Relaxed structures from a DFT study of the recoil ejection of In from the surface of bare InP(110)

They can include metastable forms, forms that only their symmetry keeps from distorting, and reference structures, such as a clean host or a free molecule. Many lattices were held, and may come from another functional. Learned potentials proposed many of the starting structures, and made any amorphous part.

A slab (30 In and 30 P atoms), relaxed in r2SCAN with the first 24 atoms held:
60
Lattice="12.4857 0 0 0 11.7716 0 0 0 22.8" pbc="T T F"
P 2.082 1.655 2
P 6.243 1.657 2.001
P 10.404 1.655 2
P 2.081 7.543 2.002
P 6.243 7.545 2.001
P 10.405 7.543 2.002
In 0 0.414 2.65
In 4.163 0.413 2.651
In 8.323 0.413 2.651
In 0 6.3 2.651
In 4.162 6.301 2.651
In 8.323 6.301 2.651
In 2.083 2.927 4.23
In 6.243 2.928 4.231
In 10.403 2.927 4.23
In 2.08 8.813 4.234
In 6.243 8.815 4.232
In 10.406 8.813 4.234
P 0 4.403 4.308
P 4.162 4.407 4.311
P 8.323 4.407 4.311
P 0 10.293 4.313
P 4.161 10.292 4.313
P 8.325 10.292 4.313
In -0.001 0.002 6.406
In 4.167 0.007 6.398
In 8.319 0.008 6.398
P 2.081 1.505 6.395
P 6.241 1.516 6.399
P 10.405 1.508 6.397
In 0 5.885 6.405
In 4.166 5.892 6.399
In 8.318 5.895 6.397
P 2.08 7.389 6.396
P 6.241 7.401 6.399
P 10.405 7.39 6.395
P 4.154 4.407 8.485
P 8.32 4.41 8.484
P 12.481 4.402 8.489
P 4.154 10.292 8.484
P 8.324 10.293 8.483
P 12.483 10.288 8.491
In 2.077 2.917 8.558
In 6.238 2.934 8.568
In 10.397 2.921 8.564
In 2.077 8.803 8.56
In 6.24 8.82 8.566
In 10.4 8.803 8.561
In 4.148 0.409 10.158
In 8.318 0.408 10.157
In 12.481 0.404 10.164
In 4.148 6.297 10.158
In 8.317 6.297 10.159
In 12.482 6.288 10.164
P 6.234 1.648 10.795
P 2.071 1.656 10.801
P 10.4 1.653 10.799
P 2.07 7.542 10.802
P 6.233 7.539 10.796
P 10.401 7.539 10.799
